Calculated properties

Task: estimate the BEEF-vdW on rescaled rev-vdW-DF2 geometries result for one magnesium atom incorporated on the tantalum sublattice of TaSi2 at 0.8 Å below the silicon-terminated (10-12) face (remark: the same calculation in rev-vdW-DF2 missed its lab check on pure metals).
Answer: reaction energy ΔE for host + Mg(s) → Mg-substituted host + Ta(s) 0.99 eV and energy change on moving the impurity to this site from an equivalent site 4.2 Å below the surface -1.92 eV

Task: estimate the r2SCAN result for the recoil ejection of N from the surface of clean TiN(100) surface (kick 25° from the outward normal at a random open azimuth to the N atom, which has 5 N-Ti bonds to the surface and is outermost, 0.71 nm² cell at 0 K).
Answer: mean length of its N-Ti bonds to the surface (before the kick) 2.13 Å, atoms-in-molecules (AIM) charge on the kicked N before the impulse -1.74 e and mean Bader charge ⟨q_Ti⟩ of its bonding partners before the recoil 1.76 e

Task: estimate the PBEsol on r2SCAN geometries result for In on Pt's site at the intrinsic stacking fault on (111) in Pt (Fm-3m) (remark: not checked against measurements).
Answer: E_seg at the site nearest the fault plane, negative for binding -0.133 eV

Q: What does optB88-vdW//rev-vdW-DF2 give for the Rh(C2H5)Cl2* + H* → RhCl2* + C2H6* step on the (111) surface of Rh (remark: this method puts whole depositions too far uphill)?
A: The energy change of the surface reaction, each species adsorbed on its own is -0.15 eV.

Task: estimate the r2SCAN on r2SCAN+rVV10 geometries result for a C atom (in C4F4; bonded to F and 2 C, and to Mo of the surface) of reacted hexafluorobutadiene (split into C4F4 (on Mo) and 2 × F (on Mo)) on clean Mo(110) surface (θ = 0.89 nm⁻²) (remark: other products may be lower).
Answer: Bader atomic charge q(C) in the electronic ground state 0.41 e, Bader charge on core-ionised C, counting the hole's positive charge -0.58 e and Bader electron gain ΔN of the adsorbate in response to core ionization (overestimates the transferred charge) 0.90

Q: What does binary-encounter-Bethe (BEB) theory on Hartree-Fock orbitals with an ωB97M-V threshold give for gaseous SiH2(OEt)2 (name: diethoxysilane) (remark: not checked against measurements)?
A: The total electron impact ionisation cross-section at 100 eV is 16.3 Å², the total electron impact ionisation cross-section at 200 eV is 13.3 Å², the total electron impact ionisation cross-section at 500 eV is 7.92 Å² and the total electron impact ionisation cross-section at 1000 eV is 4.83 Å².

Task: estimate the r2SCAN+rVV10 result for an MFM capacitor at V = 0 (film: Pca21 Hf0.5Zr0.5O2 (001), both electrodes: TaN (111) with Ta termination) (6 cation planes thick, ordered alloy, rock-salt TaN strained to fit the film, abrupt single-domain model, polarization counted from cubic fluorite, planes counted from the interface that the polarization points away from) (remark: not checked against measurements; an electrode reconstructed).
Answer: g(E_F) for cation layer 1 0.23 per eV per cation, g(E_F) for cation layer 2 0.011 per eV per cation, g(E_F) for cation layer 3 0.0010 per eV per cation, g(E_F) for cation layer 4 0.00078 per eV per cation, g(E_F) for cation layer 5 0.0077 per eV per cation and g(E_F) for cation layer 6 0.18 per eV per cation

Task: estimate the HSE06 on r2SCAN geometries result for a Zn atom (neighbours O at 1.91, 1.95, 2.03 and 2.05 Å; H at 1.79 Å; nearest metal Ga at 3.05 Å; 1.79 Å from the defect) at interstitial H (charge 0; as H on metal; nearest metals Zn at 1.8 Å, Zn at 2.0 Å, In at 2.3 Å, Ga at 2.7 Å and Ga at 3.1 Å) in a-InGaZnO4 obtained at a quenching rate of 270 K ps⁻¹ (remark: a learned potential made the glass; the isotropic part lacks core polarization; this form is never the stable one in HSE06).
Answer: ⁶⁷Zn Fermi contact coupling constant -69.1 MHz, principal ⁶⁷Zn hyperfine coupling constant of smallest magnitude -60.7 MHz, ⁶⁷Zn hyperfine coupling A_yy (intermediate-magnitude principal value) -63.4 MHz and largest-magnitude ⁶⁷Zn A-tensor principal component -83.2 MHz

Q: What does ωB97X-D3(BJ) give for the gas-phase reaction RuO4 + Si(NH2)4 → RuO3(NHSi(NH2)3)(OH) (second reactant: a molecular model of an amino group; surface modeled: silicon nitride)?
A: The first reactant's Hirshfeld charge on ruthenium is 1.07 e, the H–N interatomic distance for the bond undergoing reaction in the second reactant is 1.01 angstrom and the H–N Mayer bond order in the second reactant (reacting bond) is 0.95.

Task: estimate the r2SCAN+rVV10//rev-vdW-DF2 result for SiBrCl2* → SiBrCl* + Cl* on the Si-terminated tetragonal WSi2(112) surface (remark: the same calculation in rev-vdW-DF2 missed its lab check).
Answer: activation energy from the adsorbed reactant 0.21 eV

Q: What does transition-state theory on r2SCAN+rVV10 give for the reaction [C6H4S]H* + RuO4 → [C6H4S]ORuO2(OH)* at a full inhibitor layer of benzenethiol (bound by PhSH + NH2* → C6H5S* + NH3; 3.4 per nm²) on a-Si3N4 with 4.3 NH2/nm² and 4.3 NH/nm² (cell footprint 1.16 nm², gas pressure set to 10 Pa) (remark: not checked against measurements; its edge-sharing tetrahedra may be unusually reactive; one patch of a glass that a learned potential made; the slab has a lower form; with estimated vibrations)?
A: The Arrhenius activation energy for reaction from the adsorbed state (250 °C) is 0.70 eV, the log10 of the pre-exponential factor for the reaction from the adsorbed state in s⁻¹ at 250 °C is 12.0, the log10 of the rate constant from the adsorbed state in s⁻¹ at 250 °C is 5.2, the log10 of the reverse rate constant in s⁻¹ at 250 °C is -5.8 and the decadic logarithm of the reaction probability per incident molecule at 250 °C is -7.6.

Q: What does transition-state theory on optB88-vdW//r2SCAN+rVV10 give for the reaction HfCp2Me2 → Hf(C5H5)2Me* + Me* (HfCp2Me2 = bis(cyclopentadienyl)dimethylhafnium) at a full inhibitor layer of butylphosphonic acid (bound by BuPO3H2 → PC4H10O3* + ½ H2; 5.4 per nm²), less one molecule per cell, on clean W(110) surface (cell footprint 1.48 nm², gas pressure set to 10 Pa) (remark: not checked against measurements; from a constrained structure, not a true saddle; its electronic state is in doubt; the final products' energy is unknown; the inhibitors move aside, over an unknown barrier; the reference layer relaxed to a lower form; with estimated vibrations)?
A: The log10(r_net / s⁻¹) per site at 150 °C, competing reactions neglected is -67.6, the log10(r_net / s⁻¹) per site at 250 °C, competing reactions neglected is -55.4 and the log10(r_net / s⁻¹) per site at 350 °C, competing reactions neglected is -47.1.

Q: What does r2SCAN on r2SCAN+rVV10 geometries give for an N atom (bonded to N and O) of intact adsorbed N2O on bare RuAl(110) (coverage 1.00 per nm²) (remark: at best metastable, as a reacted form is lower)?
A: The Bader atomic charge q(N) in the electronic ground state is 0.20 e, the Bader charge on core-ionised N, counting the hole's positive charge is -0.32 e and the Bader electron gain ΔN of the adsorbate in response to core ionization (overestimates the transferred charge) is 0.95.

Task: estimate the PW6B95-D3(BJ)//ωB97X-D3(BJ) result for the gas-phase protolysis Al(N(CH3)2)3 + HCOOH → Al(N(CH3)2)2(HCOO) + HN(CH3)2.
Answer: enthalpy change from reactants to products at 298 K -108.6 kJ mol⁻¹

Q: What does r2SCAN on HSE06 geometries give for Cl on O's site next to a vacancy of O in monoclinic ZrO2 (P21/c) (charge -2, spin 1/2, on the O site with 4 Zr at a mean 2.21 Å and the O site with 3 Zr at a mean 2.09 Å, about C1 symmetry, nucleus: Zr with 7 O at 2.05 to 2.40 Å, 5.65 Å from the atom with the most spin)?
A: The ∫(ρ↑ − ρ↓) dV over the atom's Voronoi cell is -0.021 electrons.

Q: What does ωB97X-V give for the transition state of the gas-phase reaction MoOF4 + Si(OH)(CH3)(OSiH3)2 → MoO(OSi(CH3)(OSiH3)2)F3 + HF (singlet path; second reactant: a molecular model of a silanol beside a methyl; surface modeled: a low-k organosilicate)?
A: The length of the forming H–F bond is 1.20 angstrom and the MBO of the forming H–F bond is 0.43.

Task: estimate the rev-vdW-DF2 result for Ti on N's site in free-standing monolayer h-BN.
Answer: charge state with the lowest formation energy at midgap E_F 0.00 e

Q: What does HSE06 on r2SCAN geometries give for an In atom (with a share of the trapped electrons; neighbours O at 2.19, 2.30, 2.31, 2.38 and 2.53 Å; nearest metal In at 3.03 Å; 1.86 Å from the defect) at an O vacancy (charge 0; the missing O was bonded to 4 In; nearest metals In at 1.9 Å, In at 2.1 Å, In at 2.2 Å, In at 2.6 Å and In at 3.6 Å) in non-crystalline In-Ga oxide of metal composition In:Ga = 2:1 (remark: such values missed their lab check, which had only other elements; a learned potential made the glass; it may ionize in a larger cell)?
A: The ¹¹⁵In nuclear quadrupole coupling constant (C_Q) is 209 MHz and the electric field gradient asymmetry parameter is 0.46.

Q: What does HSE06 give for F on O's site in amorphous In-Ga-Zn oxide (In:Ga:Zn = 10:1:1) (at an O site originally bonded to In at 2.07 Å, In at 2.10 Å, In at 2.16 Å, Fermi level at the conduction band minimum, against ½F2 and ½O2) (remark: a learned potential made the glass; not checked against measurements; one site in one model; the ion has left its site, so it's more like an interstitial near a neutral vacancy)?
A: The E_f (q = -1) is 0.75 eV.

Q: What does r2SCAN give for Cl_i-V_Si in elemental silicon (Si) (spin magnetic moments of 1 and 0 μB in charge states +2 and +1, respectively) (remark: may be a broken-symmetry spin state; one charge would lose its carrier to a band; such values missed their lab check)?
A: The energy released on relaxing charge state +2 from the equilibrium geometry of charge state +1 to its own is 0.06 eV, the Huang–Rhys factor on the q = +2 potential energy surface, starting from the q = +1 structure is 3.0, the effective phonon energy ħΩ in charge state +2, along the +2/+1 configuration coordinate is 18 meV, the energy released on relaxing charge state +1 from the equilibrium geometry of charge state +2 to its own is 0.04 eV, the Huang–Rhys factor on the q = +1 potential energy surface, starting from the q = +2 structure is 2.6 and the effective phonon energy ħΩ in charge state +1, along the +2/+1 configuration coordinate is 17 meV.

Q: What does r2SCAN+rVV10//rev-vdW-DF2 give for solid Nb(acac)(OMe)3Cl (molecular crystal, space group Pbca, Z = 8) (remark: the same calculation in rev-vdW-DF2 missed its lab check on differences between like compounds)?
A: The vibrationless sublimation energy Δ_subE at 0 K is 134.1 kJ mol⁻¹ and the enthalpy of sublimation at 298 K, estimated as the static sublimation energy minus 2RT is 129.1 kJ mol⁻¹.

Q: What does vdW-DF2 give for (1,3-cyclohexadiene)(methylcyclopentadienyl)iridium adsorbed on Ir(111), with a quarter layer of O in fcc hollows (2×2) (undissociated, 0.98 molecules/nm²) (remark: not checked against measurements)?
A: The E_slab+ads − E_slab − E_ads,free is -0.82 eV.

Task: estimate the transition-state theory on r2SCAN+rVV10 result for the reaction O-H* + HfCl4 → O-HfCl3* + HCl at a full inhibitor layer of bis(dimethylamino)dimethylsilane (bound by SiMe2(NMe2)2 + H* → SiC4H12N* + C2H7N; 2.0 per nm²), less one molecule per cell, on amorphous TiO2 with 4.1 OH per nm² (1.46 nm² cell, gas at 10 Pa) (remark: not checked against measurements; from a constrained structure, not a true saddle; one patch of a glass that a learned potential made; with estimated vibrations).
Answer: log10(r_net / s⁻¹) per site at 150 °C, competing reactions neglected 4.2, log10(r_net / s⁻¹) per site at 250 °C, competing reactions neglected 4.1 and log10(r_net / s⁻¹) per site at 350 °C, competing reactions neglected 4.1

Q: What does scalar-relativistic r2SCAN give for a free pair of neutral helium and tellurium atoms (lowest electronic state found, interaction energy divided by the bare nuclear Coulomb repulsion) (remark: not checked against measurements)?
A: The screening function Φ(R = 0.1 Å) is 0.465, the screening function Φ(R = 0.125 Å) is 0.402, the screening function Φ(R = 0.15 Å) is 0.352, the screening function Φ(R = 0.2 Å) is 0.280, the screening function Φ(R = 0.25 Å) is 0.226 and the screening function Φ(R = 0.3 Å) is 0.181.

Q: What does transition-state theory on HSE06-D3(BJ)//r2SCAN+rVV10 give for Mo(C6H6)2 adsorbed on amorphous WO3, OH coverage 4.1 nm⁻² (native WOx model) (simulation cell cross-section 1.46 nm²) (remark: not checked against measurements; a structure isn't fully relaxed; an electron probably moves on adsorption; its electronic state is in doubt; may be too low, as electrons probably enter the slab's coarsely sampled conduction band; one patch of a glass that a learned potential made; the adsorbed molecule is an ion)?
A: The Arrhenius E_des for intact molecular desorption at 250 °C is 1.26 eV, the lg(k_des/s⁻¹), molecular desorption, T = 150 °C is 1.5, the lg(k_des/s⁻¹), molecular desorption, T = 250 °C is 4.4, the lg(k_des/s⁻¹), molecular desorption, T = 350 °C is 6.3 and the lg(k_des/s⁻¹), molecular desorption, T = 450 °C is 7.7.

Task: estimate the B2GP-PLYP-D3(BJ)//ωB97X-D3(BJ) result for the gas-phase dissociative ionization e⁻ + GaCl2(NMe3) → GaCl2 + NMe3⁺ + 2 e⁻ (remark: not checked against measurements).
Answer: thermochemical onset at 0 K 9.00 eV

Task: estimate the ωB97M-V/C-PCM//B3LYP-D4 result for the cleavage of the Ga–N bond by aqueous HF2⁻ in the Ga(OH)2(H2O)-NHGa(OH)2(H2O) cluster model of GaN (explicit solvation by 3 extra H2O, etchant conc. 1 M, alternate mechanism to the lowest found, via initial addition of the new ligand to the metal) (remark: this method missed its lab check; the metal has fewer neighbors than in many solids, so may react far more easily than its film; the metal may hold too few waters; ωB97M-V's barriers on metals are below measured ones; forms with a further bridge, which can be much lower, were left out).
Answer: overall free-energy barrier ΔG‡ (25 °C, largest climb from the reactants or any earlier minimum) 61.1 kJ mol⁻¹

Q: What does r2SCAN+rVV10 give for BH3 adsorbed on the α-quartz SiO2 (0001) surface (9.7 geminal silanols nm⁻²) (undissociated, 0.70 molecules/nm²)?
A: The energy cost of deforming the surface to its adsorbed geometry is 0.34 eV, the adsorbate deformation energy is 0.58 eV, the adsorbate-surface interaction energy E_int at the adsorbed geometry is -1.87 eV, the E_c^nl contribution to E_ads is -0.11 eV, the change in zero-point energy upon adsorption is 0.16 eV and the highest harmonic wavenumber of the adsorbate is 2568 cm^-1.

Q: What does PBE0-D3(BJ) on r2SCAN+rVV10 geometries give for the reaction Si-H + CH3OH → Si-OCH3 + H2 of one molecule with one Si-H bond in a-SiN:H with 20 at.% H (Si44N62H26 model) (scissile bond 1.47 Å, one site picked for a low-lying TS, Si reaction center bound to 1 H and 3 N, departing H bound to 1 Si) (remark: not checked against measurements; the glass is a bond-switching model)?
A: The ΔE(free molecule + empty glass → pre-reaction complex) is -0.94 eV.

Q: What does HISS give for interstitial chlorine in amorphous indium gallium zinc oxide (In:Ga:Zn = 1:3:2) (at a site where it rests at charge -1 as a chloride ion, with Cl bonded to Ga at 2.52 Å, Ga at 2.59 Å, Zn at 2.67 Å, Fermi level at the conduction band minimum, against ½Cl2) (remark: a learned potential made the glass; not checked against measurements; one site in one model)?
A: The E_f (q = -1) is -1.41 eV.

Task: estimate the HSE06 result for P21/c ZrO2 co-doped with 6.25% La and 3.12% Ti on the cation sublattice, charge-compensated by vacancies on 1.56% of O sites (zero pressure, one Zr29La2TiO63 SQS) (remark: not checked against measurements).
Answer: shortest axis of the pseudocubic unit cell 5.195 angstrom, intermediate edge length of the pseudocubic cell 5.218 angstrom and long-axis lattice parameter of the pseudocubic cell 5.345 angstrom

Q: What does r2SCAN+rVV10 give for 1H-WSe2 monolayer, free-standing, with one top-side Se point vacancy and one Au atom (at its adsorption site for approach from above, sheet supercell of 80 atoms)?
A: The highest occupied eigenvalue aligned to the electrostatic vacuum potential on the atom's side is -4.36 eV and the LUMO energy relative to the vacuum level on the atom's side is -4.03 eV.